* MgZnGe2O6 (space group C2/c): r2SCAN Mg–neighbour distance averaged over the 6 closest atoms 2.086 Å, Zn–neighbour distance averaged over the 6 closest atoms 2.144 Å
* clinopyroxene MgGeO3 (space group C2/c): r2SCAN Mg–neighbour distance averaged over the 6 closest atoms 2.095 Å